At the LDA level, antipolar orthorhombic Pbca HfO2 with cation fractions of 3.12% barium and 6.25% tantalum (no applied stress, one SQS realization with cell contents Hf29Ta2BaO64) (remark: not checked against measurements) shows a total energy relative to the ferroelectric orthorhombic phase (Pca21) of -19.5 meV per formula unit. According to HSE06, the magnesium–titanium complex (Mg_Si–Ti_Si) in β-silicon nitride (ground-state configuration in each charge state) (remark: the supercell may bias an open shell's anisotropy; not checked against measurements) has an ε(-1/-2) − E_VBM at ΔV/V = -1.5% (hydrostatic) of 1.329 eV, an ε(-1/-2) − E_VBM at ΔV/V = +1.5% (hydrostatic) of 1.320 eV, an ε(-1/-2) − E_VBM at -2% biaxial (001) strain of 1.247 eV, an ε(-1/-2) − E_VBM at +2% biaxial (001) strain of 1.425 eV, a (-1/-2) charge transition level above the VBM at -1% strain under uniaxial stress along [100], most favorable defect orientation of 1.302 eV and a (-1/-2) charge transition level above the VBM at +1% strain under uniaxial stress along [100], most favorable defect orientation of 1.339 eV. According to HSE06 on r2SCAN+rVV10 geometries, polar orthorhombic (Pca21) Hf0.5Zr0.5O2 with Ce on 12.5% of the cation sites ((001) film at 0% biaxial strain, one quasi-random Hf14Zr14Ce4O64 cell, uniform polarization reversal through the tetragonal structure) has a calculated band gap Eg (at the transition state) of 4.02 eV. According to HSE06 on r2SCAN geometries, a Zn atom (bonded to 4 O; 2.47 Å from the defect) at interstitial H (charge -1; as a hydroxyl; nearest metals Zn at 2.5 Å, Zn at 2.6 Å, Zn at 2.6 Å, In at 2.7 Å and In at 2.8 Å) in a-InZnO (In:Zn = 2:1) (remark: such values missed their lab check; a learned potential made the glass; it may ionize in a larger cell; metals trap two of the electrons, and in HSE06 such forms are almost never as stable as charge +1) has a ⁶⁷Zn NQCC (C_Q) of 38.6 MHz. At the r2SCAN+rVV10 level, a Cl atom (in Cl2HSi; bonded to Si; one of 2 alike) of reacted SiHCl3 (split into Cl2HSi (on O) and Cl (on Al)) on amorphous Al2O3 with 7.2 F atoms/nm² (θ = 0.90 nm⁻²) (remark: one small patch, and a learned potential made the glass; the surface is metastable, as it has a lower form; other products may be lower) shows an interatomic distance between bonded Cl and Si atoms of 2.00 Å and a height h above the top non-H atom of the adsorbate-free slab of 0.3 Å. At the DD-r2SCAN level, Ga on Si's site next to interstitial H in alpha-quartz SiO2 [P3221] (in its lowest form at each charge) (remark: not checked against measurements) shows a relaxation volume in charge state 0 of 11.1 Å³, a biaxial strain coefficient of the formation energy, (001) plane, tensile strain positive, charge state q = 0 of -56 meV/%, a lowest slope of formation energy vs. tensile strain among defect orientations, uniaxial stress along [100], charge 0 of -44 meV/% and a highest slope of formation energy vs. tensile strain among defect orientations, uniaxial stress along [100], charge 0 of -1 meV/%. According to rev-vdW-DF2, the band of the antisymmetric N-C stretch of CH3 bonded to N (mixed with the rock of CH3 bonded to N; the 3rd highest in wavenumber of 3 such; 2 modes per cell) at the reacting site after the step Hf(NMe2)4 → Hf(NMe2)3* + NMe2* on bare AlN(10-10) (0.9 nm² cell) (remark: the product may have lower forms) has an intensity-weighted average harmonic wavenumber of 1022 cm⁻¹. According to r2SCAN ΔSCF on r2SCAN+rVV10 geometries, an O atom (in C2H3O2, which has no bond to the surface; bonded to C; accepting 2 H bonds from N; one of 2 alike) of reacted acetic acid (split into C2H3O2 (with no bond to the surface) and H (on N)) on GaN(10-10) with one NH2 on each surface Ga atom and one H on each surface N atom (θ = 1.01 nm⁻²) (remark: its lab check passed, but had no case like this; other products may be lower) has a BE(O 1s) relative to E_vac of the surface prior to adsorption (single-line experimental calibration) of 534.94 eV. At the r2SCAN level, an O atom (bonded to 3 Ga; to 3 Ga and 1 Zn without the defect; 2.78 Å from the defect) at an O vacancy holding two H (charge +2; as one H on metal and a hydroxyl; the missing O was bonded to 2 Ga and 1 Zn; nearest metals Zn at 1.7 Å, Ga at 1.8 Å, Ga at 3.1 Å, Ga at 3.3 Å and Ga at 3.3 Å) in a-GaZnO (Ga:Zn = 2:1) (remark: such values missed their lab check; a learned potential made the glass; includes a lasting rearrangement of the glass) shows a NQCC C_Q for ¹⁷O of 5.35 MHz and an asymmetry parameter of the nuclear quadrupole interaction of 0.22. According to harmonic transition-state theory on RPBE//rev-vdW-DF2, (CH3)2NNH2* → N(CH3)2* + NH2* on iridium(111) with a preadsorbed acac layer of 3.1 acac per nm² (1.61 nm² cell, acac: acetylacetonate) (remark: the layer has a lower arrangement that the search missed; the layer rearranges into a higher form than its reference, and a lower one may exist; the search may have missed a lower arrangement of the layer; may be too fast, as any rise to the separated fragments isn't counted; the reactant is unbound in this method, so this means little) has a log10 of the forward rate constant in s⁻¹ at 200 °C of -12.5, a log10 of the forward rate constant in s⁻¹ at 300 °C of -8.5 and a log10 of the forward rate constant in s⁻¹ at 400 °C of -5.7. According to B2GP-PLYP-D3(BJ)//ωB97X-D3(BJ), gaseous CoCp(PF3) (name: (cyclopentadienyl)(trifluorophosphine)cobalt) (remark: not checked against measurements; a ground state's spin is unsure) has an adiabatic ionisation potential (AIP) of 7.75 eV. According to optB88-vdW//rev-vdW-DF2, the surface reaction (CH3)2NNH2* → N(CH3)2* + NH2* on Mo(110) precovered with 1.7 PhEt/nm² (1.75 nm² cell, PhEt: ethylbenzene) (remark: the same calculation in rev-vdW-DF2 missed its lab check on clean surfaces' barriers; the search may have missed a lower arrangement of the layer; the clean surface's cell may differ in width) has an ETS(covered) − ETS(clean), both relative to the gas phase of 0.49 eV. According to LAK on r2SCAN geometries, a Ga atom (neighbours O at 1.82, 1.82, 1.88 and 1.89 Å; nearest metal Ga at 2.93 Å; 3.99 Å from the defect) at an O vacancy holding one H (charge 0; as H on metal; the missing O was bonded to 1 In, 1 Ga and 1 Zn; nearest metals In at 2.1 Å, Zn at 2.1 Å, Ga at 3.0 Å, Ga at 3.5 Å and Zn at 3.7 Å) in low-density non-crystalline InGaZnO4 (mass density 4.75 g/cm³) (remark: a learned potential made the glass; this form is never the stable one in HSE06) has a local s spin magnetization inside the PAW sphere of 0.001 electrons, a p-projected spin density integrated over the atomic PAW sphere of 0.001 electrons and a d-orbital spin population in the atom's PAW sphere of 0.001 electrons. At the HSE06 on r2SCAN geometries level, an O atom (bonded to 1 Ga and 3 Zn; 3.13 Å from the defect) at an O vacancy holding two H (charge 0; as two H on metals; the missing O was bonded to 4 Zn; nearest metals Zn at 1.8 Å, Zn at 2.1 Å, Zn at 2.4 Å, Zn at 2.8 Å and Ga at 3.4 Å) in amorphous mixed oxide of indium, gallium and zinc in the atomic proportions 1:3:6 (remark: such values missed their lab check; a learned potential made the glass) shows a NQCC C_Q for ¹⁷O of 2.85 MHz. According to r2SCAN+rVV10, sulfur adatom on a single layer of InSe in vacuum, with no substrate (remark: not checked against measurements) has an E_f^0 referenced to α-sulfur of 1.24 eV. According to r2SCAN+rVV10//rev-vdW-DF2, the reaction Hf(MeCp)2(NH3)* → Hf(MeCp)(NH3)* + (MeCp)* on Hf/N-terminated HfN(100) (remark: the same calculation in rev-vdW-DF2 missed its lab check) has an activation energy from the adsorbed reactant of 0.75 eV. At the HSE06 level, the aluminum–nitrogen complex (Al_Ge–N_O) in α-quartz germanium dioxide (charge +1, spin 1/2, about C1 symmetry, nucleus: Ge with 3 O at 1.72 to 1.77 Å and 1 N at 1.92 Å, 1.92 Å from the atom with the most spin) (remark: the isotropic part lacks core polarization) shows a smallest-magnitude principal value of the ⁷³Ge hyperfine tensor of 9.11 MHz, an intermediate-magnitude principal value of the ⁷³Ge hyperfine tensor of 10.3 MHz and a germanium-73 hyperfine interaction along the principal axis of strongest coupling of 11.6 MHz. At the harmonic transition-state theory on RPBE//rev-vdW-DF2 level, the reaction Ni(dmap)2* → Ni(dmap)* + dmap* on Ni/Si-terminated NiSi(111) precovered with 10.4 O per nm² (1.54 nm² cell, dmap: 1-dimethylamino-2-propoxide) (remark: the surface itself rearranges; the layer rearranges into a lower form than its reference; the layer has a lower arrangement that the search missed; the barrier may be far too high, as the path may not begin at the reactant's lowest pose; counts from the reactant's rearranged layer; the top may be too high, as its layer is in a higher form than the reactant's; may include a further rebuilding of the surface; a lower path may have been missed) shows a log10 of the reverse rate constant in s⁻¹ at 300 °C, per site at unit coverages of -26.4. At the HSE06 ΔSCF level, an O atom (bonded to 1 O at 1.44 Å and 2 Hf at 2.05 to 2.65 Å; 3.1 Å from the defect's centre; 0.3 Å into the monoclinic HfO2 from the interface) at Y on Hf's site (charge +1; 1.0 Å into the monoclinic HfO2 from the interface) in a stack of monoclinic-phase (001) HfO2 on top of a-SiO2 (remark: atoms' shifts narrowly missed their lab check; one small model of the interface) shows a change in the same atom's O 1s binding energy on introducing the defect of 3.54 eV. At the r2SCAN level, interstitial H near the interface of Si3N4 on Si(111) (0.6 Å into the amorphous Si3N4 from interface 1, bonded to 1 N at charge +1, bonded to 1 Si at charge -1) (remark: one site in one model; one charge is only metastable; the glass itself may hold the carrier; its depth differs with its charge; the same calculation in HSE06 missed its lab check) shows a +1/-1 CTL with respect to the VBM of Si of 1.41 eV. At the r2SCAN level, tin incorporated on the molybdenum sublattice (Sn_Mo) in trimolybdenum silicide [Pm-3n] shows a Bader charge on Sn of 0.19 e, a magnetic moment on the Sn atom of 0 Bohr magnetons, a trace of the relaxation volume tensor of 6.8 Å³, a closest Sn-Mo contact of 2.53 Å and a closest Sn-Si contact of 2.80 Å. According to r2SCAN+rVV10, the reaction SiH3* → SiH2* + H* (decomposition of an adsorbed fragment; the group's H moves to a surface Si atom that is bonded to its site) at the two atoms of one dimer (Si-SiH3 and bare Si) on otherwise H-covered 3C-SiC(001)-2×1 (1.52 nm² cell) has a d(H–Si) at the TS (bond formed) of 1.77 Å, a d(Si–H) at the TS (bond cleaved) of 1.78 Å and a lower bound on the magnitude of the imaginary frequency at the transition state of 1134 cm⁻¹. At the HSE06 on r2SCAN geometries level, a Zn atom (neighbours O at 1.92, 1.96, 2.06 and 2.09 Å; nearest metal Zn at 2.95 Å; 2.49 Å from the defect) at interstitial H (charge +1; as a hydroxyl; nearest metals Zn at 2.4 Å, Zn at 2.4 Å, Zn at 2.5 Å, In at 2.7 Å and Zn at 2.8 Å) in amorphous mixed oxide of indium, gallium and zinc in the atomic proportions 1:1:2 (remark: such values missed their lab check; a learned potential made the glass; includes a lasting rearrangement of the glass) shows a ⁶⁷Zn NQCC (C_Q) of -21.9 MHz and an asymmetry parameter of the nuclear quadrupole interaction of 0.65. At the r2SCAN+rVV10 level, wurtzite Zn0.67Mg0.33O with Be on 4.17% of the cation sites (stress-free, one quasi-random Zn30Mg16Be2O48 cell) (remark: not checked against measurements) shows a static dielectric tensor component ε11 = ε22 at constant strain (3 ∥ c) of 7.31 and a static dielectric constant along c at fixed strain of 8.23. At the r2SCAN level, Mn-substituted 3C-SiC (F-43m) at a doping level of 1.5×10²¹ atoms/cm³ (3.12% of C lattice positions) (periodic array of neutral dopants, at the undoped r2SCAN lattice, lowest competing form, site symmetry 3m) (remark: not checked against measurements) shows an energy relative to the preferred form with site symmetry m of 0.14 eV, a mean nearest-neighbour distance of manganese of 2.276 Å, a smallest first-neighbour distance around manganese of 2.107 Å, a longest Mn nearest-neighbor bond length of 2.782 Å, a Mn off-centering distance of 1.14 Å and a net magnetisation per impurity atom of 1.12 Bohr magnetons. According to HSE06, palladium incorporated on the silicon sublattice (Pd_Si) in zircon-type ZrSiO4 (remark: less sure for a partly filled d or f shell; the host's gap may be too narrow) has a transition level ε(-2/-3) measured from the VBM of 4.83 eV, a transition level ε(-2/-3) measured down from the CBM of 1.62 eV, a transition level ε(-3/-4) measured from the VBM of 5.71 eV and a transition level ε(-3/-4) measured down from the CBM of 0.74 eV. At the HSE06 level, interstitial C in HfZrO4 [P-1] (an ordered alloy) (remark: a lower state may be missing; the host's gap may be too narrow; this method missed its lab check) shows a transition level ε(0/-2) measured from the VBM of 3.66 eV and a transition level ε(0/-2) measured down from the CBM of 1.79 eV. At the optB88-vdW//rev-vdW-DF2 level, the reaction AlH3(N(CH3)3)* → AlH2(N(CH3)3)* + H* on Al-terminated RuAl(100) precovered with 2.5 Me-amd per nm² (1.61 nm² cell, Me-amd: N,N'-dimethylacetamidinate) (remark: the same calculation in rev-vdW-DF2 missed its lab check on clean surfaces' barriers; any barrier to entering the layer is left out) shows a transition-state energy relative to the gas-phase reactant of -0.87 eV. According to DD-PBE0 on HSE06 geometries, the titanium–vacancy complex (Ti_Hf–V_O) in ferroelectric orthorhombic hafnium oxide (charge +1, spin 1/2, on the O site with 4 Hf at a mean 2.18 Å, about C1 symmetry, nucleus: Ti with 6 O at 1.91 to 2.30 Å, part of the defect and with the most spin) (remark: not checked against measurements; the electron may be partly the host's own) has a ⁴⁷Ti QCC of -7.32 MHz. At the r2SCAN ΔSCF level, an O atom (neighbours Ga at 1.81 Å (which has 4 O), Ga at 1.85 Å (4 O), In at 2.31 Å (3 O); 3.57 Å from the defect) at an O vacancy holding one H (charge -1; as H on metal; the missing O was bonded to 1 In, 1 Ga and 1 Zn; nearest metals In at 1.6 Å, Zn at 1.9 Å, Ga at 2.1 Å, Ga at 3.1 Å and Ga at 3.3 Å) in amorphous In-Ga-Zn oxide (In:Ga:Zn = 1:2:1) (remark: not checked against measurements; a learned potential made the glass; it may ionize in a larger cell; metals trap two of the electrons, and in HSE06 such forms are almost never as stable as charge +1; includes a lasting rearrangement of the glass; without the cell's charged background, about 0.2 eV higher per unit of positive charge) shows a core-electron binding energy shift ΔCEBE of O 1s from the O mean in the defect-free film of -0.31 eV. At the r2SCAN level, vacancy-assisted lithium migration in hafnium carbide [Fm-3m] (substituting for Hf, as a complex with a vacant Hf site) shows a lithium Bader net charge in the minimum-energy state of 0.86 e, a m_Li, lowest-energy state of 0 Bohr magnetons, a relaxation volume in the lowest-energy state of -3.8 Å³ and a minimum Li-C distance in the ground state of 2.22 Å. According to HISS + one-dimensional multiphonon theory with HSE06 coupling, tin incorporated on the lanthanum sublattice (Sn_La) in A-type lanthanum oxide (spin state with total moment 0 μB for defect charge +1 and 1 μB for defect charge 0, metastable form of the defect at charge +1) (remark: one charge is never the lowest (negative U); other routes probably dominate; such values missed their lab check badly, and real capture can be far faster) has a σn(T = 300 K) for direct multiphonon capture of an electron at a defect of charge +1 of 1.6e-17 cm².